Computed values

Crystal  Space group  Case  Functional  Remark  Result
ZnTe  F-43m  H_{Te}, charge state +1, off-site H (interstitial–vacancy-like), free-carrier scattering neglected, defect concentration 1×10²⁰ cm⁻³  HSE06 (partly with r2SCAN force constants) + T-matrix and Boltzmann transport  the same calculation in r2SCAN missed its lab check on dopants that give free carriers; the defect's scattering is probably a little low  lattice thermal conductivity at 300 K (with only the defect's force-constant change) 6.41 W/(m K)
argutite (GeO2)  -  W_{Ge}, q = +2, defect density 1×10²⁰ cm⁻³, without phonon-carrier scattering  HSE06 (partly with r2SCAN force constants) + T-matrix and Boltzmann transport  the same calculation in r2SCAN missed its lab check on dopants that give free carriers; the defect's scattering is probably a little low  lattice thermal conductivity at 300 K (perpendicular to c) 29.3 W/(m K); lattice thermal conductivity at 300 K (along c) 48.0 W/(m K)
beta-Ga2O3  C2/m  Si on O's site, threefold (two tetrahedral Ga neighbors) O site, neutral, Si relaxed off the site, 1e20 defects/cm³, averaged over directions  r2SCAN + T-matrix and Boltzmann transport  this method missed its lab check  lattice thermal conductivity at 300 K (free paths limited by boundaries to 20 nm) 4.94 W/(m K); lattice thermal conductivity at 300 K (free paths limited by boundaries to 100 nm) 7.67 W/(m K); lattice thermal conductivity at 300 K (free paths limited by boundaries to 1000 nm) 11.7 W/(m K)
wurtzite ZnO  -  Rh_{Zn}, charge state 0, 3 unpaired spins, isotropic average  r2SCAN + T-matrix and Boltzmann transport  this method missed its lab check; leaves out scattering by the defect's spin or reorientation  lattice thermal conductivity at 300 K (1e17 defects/cm³) 48.0 W/(m K); lattice thermal conductivity at 300 K (1e18 defects/cm³) 47.4 W/(m K); lattice thermal conductivity at 300 K (1e19 defects/cm³) 43.3 W/(m K); lattice thermal conductivity at 300 K (1e20 defects/cm³) 31.1 W/(m K); lattice thermal conductivity at 300 K (1e21 defects/cm³) 14.6 W/(m K)
ZnInGaO4  R3m  As_{Ga}, modeled as ordered, q = +2 defects at 1E20/cm³, no phonon scattering by electrons or holes  r2SCAN + T-matrix and Boltzmann transport  this method missed its lab check on dopants that give free carriers; the defect's scattering is probably a little low; the real, disordered material conducts heat much less well  lattice thermal conductivity at 300 K (along c) 16.3 W/(m K)
4H-SiC  -  Gd_{C}, polytype 4H, site C(k), defect charge +2, unpaired electrons: 1, Gd off-site after relaxation, defect density 1e20 cm^-3, scattering by free carriers excluded  r2SCAN + T-matrix and Boltzmann transport  this method missed its lab check on dopants that give free carriers; the defect's scattering is probably a little low; leaves out scattering by the defect's spin or reorientation; may not be converged in the phonon mesh  lattice thermal conductivity at 300 K (perpendicular to c) 86.9 W/(m K); lattice thermal conductivity at 300 K (along c) 86.2 W/(m K)
bixbyite In2O3  -  P_{O}, relaxed off-site P, interstitial–vacancy-like configuration, defect charge +3, excluding scattering by free electrons and holes  PBEsol (partly with r2SCAN force constants) + T-matrix and Boltzmann transport  the same calculation in r2SCAN missed its lab check on dopants that give free carriers; the defect's scattering is probably a little low  lattice thermal conductivity at 300 K (1e17 defects/cm³) 12.8 W/(m K); lattice thermal conductivity at 300 K (1e18 defects/cm³) 12.5 W/(m K); lattice thermal conductivity at 300 K (1e19 defects/cm³) 10.9 W/(m K); lattice thermal conductivity at 300 K (1e20 defects/cm³) 6.53 W/(m K)
monoclinic HfO2  -  As_{O}, O site with CN = 3, charge q = +1, As off-site after optimization, akin to a close interstitial–vacancy pair, carrier scattering excluded, directional avg.  HSE06 (partly with r2SCAN force constants) + T-matrix and Boltzmann transport  the same calculation in r2SCAN missed its lab check on dopants that give free carriers; the defect's scattering is probably a little low; the host's anharmonic force constants fit less well than usual  lattice thermal conductivity at 300 K (1e17 defects/cm³) 13.0 W/(m K); lattice thermal conductivity at 300 K (1e18 defects/cm³) 13.0 W/(m K); lattice thermal conductivity at 300 K (1e19 defects/cm³) 12.4 W/(m K); lattice thermal conductivity at 300 K (1e20 defects/cm³) 9.36 W/(m K); lattice thermal conductivity at 300 K (1e21 defects/cm³) 4.52 W/(m K)
zinc-blende ZnSe  F-43m  As_{Se}, q = -1, defect density 1×10²⁰ cm⁻³, without phonon-carrier scattering  HSE06 (partly with r2SCAN force constants) + T-matrix and Boltzmann transport  the same calculation in r2SCAN missed its lab check on dopants that give free carriers; the change in the bonds probably reaches beyond the atoms calculated  lattice thermal conductivity at 300 K (with only the defect's mass change) 17.5 W/(m K)
wurtzite AlN  P63mc  Co_{Al}, charge state +1, 5 unpaired electrons, free-carrier scattering neglected, defect concentration 1 × 10²⁰ cm⁻³, directionally averaged  PBEsol (partly with r2SCAN force constants) + T-matrix and Boltzmann transport  the same calculation in r2SCAN missed its lab check on dopants that give free carriers; the defect's scattering is probably a little low; leaves out scattering by the defect's spin or reorientation  lattice thermal conductivity at 300 K (with only the defect's force-constant change) 246 W/(m K)
α-Al2O3  R-3c  C_{O}, 1×10^20 uncharged defects per cm³, each with 2 unpaired electrons  PBEsol (partly with r2SCAN force constants) + T-matrix and Boltzmann transport  the same calculation in r2SCAN missed its lab check; leaves out scattering by the defect's spin or reorientation  lattice thermal conductivity at 300 K (perpendicular to c) 33.9 W/(m K); lattice thermal conductivity at 300 K (along c) 34.4 W/(m K)
B1 MgO  -  Zr_{Mg}, charge state +1, 1 unpaired electron, free-carrier scattering neglected  r2SCAN + T-matrix and Boltzmann transport  this method missed its lab check on dopants that give free carriers; the defect's scattering is probably a little low; leaves out scattering by the defect's spin or reorientation  lattice thermal conductivity at 300 K (1e17 defects/cm³) 53.7 W/(m K); lattice thermal conductivity at 300 K (1e18 defects/cm³) 53.5 W/(m K); lattice thermal conductivity at 300 K (1e19 defects/cm³) 50.9 W/(m K); lattice thermal conductivity at 300 K (1e20 defects/cm³) 38.6 W/(m K); lattice thermal conductivity at 300 K (1e21 defects/cm³) 17.9 W/(m K)